Simulation summary

crystal & system & method & remark & 200 eV total electron ionisation (EI) cross-section [Å²] & 500 eV total electron ionisation (EI) cross-section [Å²] & 1000 eV total electron ionisation (EI) cross-section [Å²] \\
\hline
gaseous TaF5(PH3) & name: pentafluoro(phosphine)tantalum & binary-encounter-Bethe (BEB) theory on G0W0 levels//ωB97X-D3(BJ) & not checked against measurements & 12.2 & 7.87 & 4.96 \\
gaseous ClO3F & name: fluorotrioxochlorine & binary-encounter-Bethe (BEB) theory on G0W0 levels//ωB97X-D3(BJ) & not checked against measurements & 6.81 & 4.43 & 2.80 \\
gaseous RuO4 & name: ruthenium tetroxide & binary-encounter-Bethe (BEB) theory on G0W0 levels//ωB97X-D3(BJ) & not checked against measurements & 8.83 & 5.65 & 3.55 \\
gaseous CF3C≡CF & name: tetrafluoropropyne & binary-encounter-Bethe (BEB) theory on G0W0 levels//ωB97X-D3(BJ) & not checked against measurements & 8.37 & 5.47 & 3.47 \\
gaseous (CF3CO)2O & name: trifluoroacetic anhydride & binary-encounter-Bethe (BEB) theory on G0W0 levels//ωB97X-D3(BJ) & not checked against measurements & 15.1 & 9.99 & 6.37 \\